compound & system & method & remark & result \\
\hline
amorphous SrTiO$_3$ network & reaction Ti-O + H2O → Ti-OH + H-O of one molecule with one Ti-O bond, at one 1.87 Å bond picked as typical, with the attacked Ti bonded to 4 O, and the leaving O to 2 Ti and 2 Sr at angles of 89°, 91° and 136° to the bond, at the transition state & r²SCAN+rVV10 & a learned potential made the glass; other bonds change too; leaves out any barrier to the bond's final parting; a higher saddle may lie on the way & distance from the attacked Ti to the leaving O 2.04 Å; distance from the attacked Ti to the molecule's O 2.41 Å; distance from the molecule's O to the transferred H 1.28 Å; distance from the leaving O to the transferred H 1.12 Å \\
amorphous TiO$_2$ network & reaction Ti-O + H2 → Ti-H + H-O of one molecule with one Ti-O bond, product of attack at the Ti of one TiO6 unit, on a typical 1.92 Å bond whose leaving O was shared by 3 Ti at 102° and 160° to it & r²SCAN+rVV10 & a learned potential made the glass; other bonds change too; reducing the cations instead may be far more favourable; the attacked bond doesn't fully break & distance from the attacked Ti to the leaving O 2.12 Å; distance from the attacked Ti to the molecule's attacking H 1.77 Å; distance from the molecule's attacking H to the transferred H 1.98 Å; distance from the leaving O to the transferred H 0.99 Å \\